First-principles data

Formula, Space group, System, Theory, Remark, Binding energy for Fermi level at the host's own trapped hole's level (energy released on pairing) [eV]
monoclinic HfO2, P21/c, Ba on Hf's site next to interstitial H, HSE06, the host may rearrange around Ba_Hf–H_i(+1); the host may rearrange around Ba_Hf(+1); a lower state of Ba_Hf(+1) may be missing, -0.15